Within GGA-PBEsol, Zn2SiGeN4 (Pc) (-2% biaxial strain in the (001) plane) (remark: doubtful) is found to have a directional harmonic mean hole mass ⟨1/mh*⟩⁻¹ of 0.805 m_e.
CdSnGe2O7 (C2) (-2% uniaxial strain along [100]) was studied in r²SCAN, where its directional harmonic mean hole mass ⟨1/mh*⟩⁻¹ equals 2.259 m_e, its total energy per atom referenced to zero strain equals 2.426 meV/atom and its uniaxial stress (tension positive) equals -2.878 GPa.
A 2D form of Sc2Ge2Se5 (-1% biaxial strain in its plane) was studied in LDA (remark: doubtful), where its directional harmonic mean hole mass ⟨1/mh*⟩⁻¹ equals 0.371 m_e.
A 2D form of BiSbS3 (+3% biaxial strain in its plane) was studied in GGA-PBE, where its directional harmonic mean hole mass ⟨1/mh*⟩⁻¹ equals 1.167 m_e, its total energy per atom referenced to zero strain equals 13.60 meV/atom and its mean normal membrane stress (tension positive) equals 2.548 N/m.
Within GGA-PBE, SnGe2O6 (C2) (-1.2% biaxial strain in the (001) plane) (remark: doubtful) is found to have a directional harmonic mean hole mass ⟨1/mh*⟩⁻¹ of 5.676 m_e.
Within GGA-PBE, ordered Ba0.5Sr0.5ZrO3 (Fm-3m) (at 4 GPa) (remark: doubtful) is found to have a directional harmonic mean hole mass ⟨1/mh*⟩⁻¹ of 1.259 m_e.
Within LAK, Sn4Se5S3 (Cm) (remark: doubtful) is found to have a directional harmonic mean hole mass ⟨1/mh*⟩⁻¹ of 0.709 m_e.
Ba3HfTi2O9 (Amm2) was studied in GGA-PBEsol (remark: doubtful), where its directional harmonic mean hole mass ⟨1/mh*⟩⁻¹ equals 1.386 m_e.
HfSnGe2O8 (Cmm2) (+2.4% biaxial strain in the (010) plane, other dimensions held) was studied in GGA-PBEsol, where its directional harmonic mean hole mass ⟨1/mh*⟩⁻¹ equals 1.683 m_e, its total energy per atom referenced to zero strain equals 21.29 meV/atom and its average in-plane stress (tensile positive) equals 12.80 GPa.
Within WC, ordered Sn0.5Ge0.5O2 (P-421m) is found to have a directional harmonic mean hole mass ⟨1/mh*⟩⁻¹ of 1.490 m_e.
Within GGA-PBE, Ga2Te3 (Cc) is found to have a directional harmonic mean hole mass ⟨1/mh*⟩⁻¹ of 0.206 m_e. When Ga2Te3 (α, cubic, F-43m) is measured, the hole mass is 0.23 m_e.
BaZrO2I2 (P4mm) was studied in PBE+D3(BJ), where its directional harmonic mean hole mass ⟨1/mh*⟩⁻¹ equals 0.714 m_e.
ordered PbSe0.25S0.25Te0.5 (P2/m) was studied in r²SCAN (remark: doubtful), where its directional harmonic mean hole mass ⟨1/mh*⟩⁻¹ equals 0.115 m_e.
Within GFN1-xTB (tight binding), ordered MoS1.5Se0.5 (P3m1) (-3% biaxial strain in the (0001) plane) (remark: doubtful: it relaxed to a cell whose proportions differ from the given one's by over 8%) is found to have a directional harmonic mean hole mass ⟨1/mh*⟩⁻¹ of 1.345 m_e, a total energy per atom referenced to zero strain of 19.53 meV/atom and an average in-plane stress (tensile positive) of -5.938 GPa.
CaSrTi2O6 (P4/mmm) was studied in GGA-PBE (remark: doubtful), where its directional harmonic mean hole mass ⟨1/mh*⟩⁻¹ equals 1.173 m_e.
ordered Hf0.25Zr0.5Ti0.25O2 (C222) (+3% biaxial strain in the (001) plane) was studied in GGA-PBEsol (remark: doubtful), where its directional harmonic mean hole mass ⟨1/mh*⟩⁻¹ equals 2.006 m_e.